Simulation summary

## monoclinic Ag$_2$Ga$_2$SeS$_3$ (C2), vacancy on the Se sublattice
DD-RSH-CAM results
transition level above valence band (+2/0): 1.26 eV
transition level below conduction band (+2/0): 1.28 eV
transition level above valence band (0/-1): 1.89 eV
transition level below conduction band (0/-1): 0.65 eV
transition level above valence band (-1/-2): 2.36 eV
transition level below conduction band (-1/-2): 0.18 eV